compound & symmetry & system & theory & remark & result & measured \\
\hline
GeSiO4 & Cmmm & (010) surface, 12.3 Å film & HSE06@PBE & - & calculated electronic band gap 4.23 eV & - \\
B19 WIr & - & (100) facet, 11.1 Å film & PBEsol & - & surface formation energy 3.03 J/m² & - \\
Mo2 Ta1 W5 & Pm & iron atom occupying a tungsten lattice site (next to 2 Mo and 6 W), 1 in 20 & PBEsol & - & mean density of states in a window of roughly ±0.4 eV centred on E_F 0.508 states/eV per atom; spin polarization around the Fermi energy 6.54 %; largest atomic spin magnetic moment 2.161 μB & - \\
Mo2 S3 Se1 & Pm & - & r²SCAN+D3(BJ) & - & cell volume per atom 18.5 Å³ per atom & - \\
Mg1 S1 Sn1 Te1 & R3m & (112̄0) facet, 18.3 Å film & HSE06@PBE & - & electron affinity 3.45 eV & - \\
S8 Sn2 Ti1 Zr1 & P2 & ultrathin sheet, 1 layer & GLLB-SC & - & calculated E_g^dir 1.885 eV & - \\
body-centered cubic Ta & - & (110) facet, 9.3 Å film & EAM (force field) & - & surface formation energy 1.76 J/m² & Ta (bcc, Im-3m): mean surface energy = 2.8 J/m² \\
Ag1 In1 & P6̄m2 & (112̄0) facet, 8.1 Å film & r²SCAN & doubtful: it includes the strain energy of another functional's geometry & surface formation energy 0.46 J/m² & - \\
rock-salt RbF & Fm-3m & (001) surface, 11.5 Å film & HSE06 & - & calculated E_g^dir 6.515 eV & bulk RbF (rocksalt, Fm-3m): band gap = 10.5 eV (80 K, direct, Γ15(3/2)-Γ1 interband threshold, optical absorption) \\
CdI2-type PtSe₂ & - & neutral platinum vacancy, 27-atom cell, Pt-rich & LDA & doubtful: it includes the strain energy of another functional's geometry & E_form 2.25 eV & - \\
Ga1 In1 O4 Zn1 & R3m & (112̄0) facet, 4.9 Å film & HSE06 & - & electron affinity 4.03 eV & - \\
SbVO4 & I-4m2 & - & optB88-vdW & not the ground state & mean density of states in a window of roughly ±0.2 eV centred on E_F 0.339 states/eV per atom; spin polarization around the Fermi energy 68.26 %; largest atomic spin magnetic moment 1.631 μB & - \\
B1 HfC & - & boron atom occupying a carbon lattice site, 1 in 16 & PBE & - & substitution energy E_sub 1.27 eV & - \\
Si3 Sn1 & Fmm2 & (010) facet, 9.6 Å film, hydrogen-capped & r²SCAN & - & nucleus-to-nucleus film thickness excluding hydrogen atoms 8.320 Å; d_min (non-H atoms only) 2.360 Å & - \\
Cd1 Mg4 O6 Zn1 & C2/m & - & PBE & - & conduction-band effective mass 0.28 mₑ & - \\
Si & - & (111) facet, 6.3 Å film, hydrogen-capped & HSEsol & - & calculated electronic band gap 2.06 eV & bulk Si (Fd-3m): band gap = 1.11 eV (300 K) \\
t-ZrO₂ & - & (100) facet, 5.4 Å film & TPSS & - & electron affinity 1.92 eV & ZrO2 (phase not stated): electron affinity = 2.5 eV \\
Sb4 Se3 Te3 & Pm & ultrathin sheet, 2 layers & PBE+D3(BJ) & - & cleaving energy 0.56 J/m² & - \\
Cd2 Se1 Te1 & P3m1 & (112̄0) facet, 6.8 Å film & PBE & - & mean nearest-neighbor separation 2.679 Å; film thickness measured between the outermost atomic centers 5.068 Å; shortest interatomic distance 2.603 Å & - \\
Bi2 O2 S1 & I4/mmm & (100) facet, 5.7 Å film & PBE+D3 & - & work function Φ 4.51 eV & - \\
Hf1 O8 Ti1 W2 & Cmmm & - & r²SCAN & - & mean density of states in a window of roughly ±0.4 eV centred on E_F 0.377 states/eV per atom & - \\
C2 Si1 Ta1 & P6₃mc & neutral carbon vacancy (next to 1 Si and 3 Ta), 32-atom cell, from the pure elements & r²SCAN & doubtful: it includes the strain energy of another functional's geometry & E_form 1.10 eV & - \\
Cd4 Se1 Te3 & P3m1 & antimony atom occupying a tellurium lattice site (site 2 of 3), 16.7% Sb & HSE06 & - & calculated HOMO-LUMO energy gap ΔE_HL 0.000 eV & - \\
Al4 Ga1 In1 Se6 & - & ultrathin sheet & r²SCAN & - & alloy formation energy referenced to the corresponding In₅GaSe₆ and Al₅GaSe₆ sheets -5.159 meV atom⁻¹ & - \\